DFT results

Crystal  Space group  System  Method  Calculated Kane parameter Ep for the transition across the lowest direct bandgap [eV]
ilmenite CdSnO3  R-3, rhombohedral  gap: HSE06, wavelength: 589, thickness: 500  r²SCAN  0.00
zinc blende GaAs  F-43m, cubic  gap: G0W0, wavelength: 589, thickness: 500  r²SCAN  18.40
orthorhombic Ga1 Na3 O5 Si1  Pna2_1, orthorhombic  gap: HSE06, wavelength: 589, thickness: 500  r²SCAN  0.02
monoclinic Rb2 Se3 V1  C2/m, monoclinic  gap: HSE06, wavelength: 589, thickness: 500  r2SCAN+rVV10  0.00
MgZn2O3  Cmc21  gap: HSE06, wavelength: 589, thickness: 500  r²SCAN  5.22
orthorhombic Cu2 Se3 Si1  Cmc2_1, orthorhombic  gap: HSE06, wavelength: 589, thickness: 500  r2SCAN+rVV10  3.11